Computed values

We ran r²SCAN+D3(BJ)-ATM on a 2D form of monoclinic Mo₅S₆Se₄ (Cm, No. 8) (2 layers) and found that its ionization potential (IP) is 5.49 eV.
When the (010) surface of monoclinic V₂Ti₂O₇ (C2/m, No. 12) (4.3 Å film) is calculated with r2SCAN, the ionization potential (IP) is 4.43 eV.
When the (110) surface of cubic PdTl₂F₆ (Fm3̄m, No. 225) (12.1 Å film) is calculated with HSE06, the ionization potential (IP) is 8.46 eV.
We ran TM on a (110) film of CsH2N (about 10 Å thick (on the ordered crystal's own axes)) and found that its ionization potential (IP) is 2.70 eV.
We ran HSE06 on the (100) surface of tetragonal InGaAs₂ (P4̄m2, No. 115) (10.4 Å film) and found that its ionization potential (IP) is 5.20 eV.
When the (100) surface of SrGeOSe2 (P212121) (7.0 Å film) is calculated with PBEsol, the ionization potential (IP) is 5.47 eV.
We ran TASK on the (100) surface of tetragonal MgTe (P4₂/mnm, No. 136) (15.5 Å film) and found that its ionization potential (IP) is 6.50 eV.
When the (010) surface of SrCuBiSe3 (P21/m) (6.1 Å film) is calculated with r2SCAN, the ionization potential (IP) is 4.52 eV.
When a 2D form of monoclinic Sn₂Mo₂S₅Se₃ (Cm, No. 8) (1 layer) is calculated with TM (remark: doubtful), the ionization potential (IP) is 5.48 eV.
We ran r2SCAN on the (001) surface of K2HgTe2 (C2/m) (8.4 Å film) and found that its ionization potential (IP) is 4.18 eV.
When the (100) surface of monoclinic Al₅P₂As₃ (C2, No. 5) (8.8 Å film) is calculated with BEEF-vdW, the ionization potential (IP) is 5.17 eV.
We ran PBEsol on the (112̄0) surface of rhombohedral CsO₃Cl (R3m, No. 160) (9.5 Å film) and found that its ionization potential (IP) is 6.41 eV.